CF2CCHCCF* → CCCHCCF2* + F* on the Al-terminated θ-CuAl2(001) surface by optB88-vdW//rev-vdW-DF2 (remark: not checked against measurements) -> reaction energy (each species adsorbed separately) -2.02 eV
MoSSe-on-WSe2 bilayer in metal-over-metal AbA CbC stacking (S-Mo-Se, S facing WSe2), sites lettered from the bottom, anions in capitals, strained to a common lattice by optB86b-vdW (remark: not checked against measurements; sensitive to the choice of valence shells) -> energy relative to AbA BaB stacking 17.31 meV per unit cell, interlayer spacing between the facing atomic planes 3.157 Å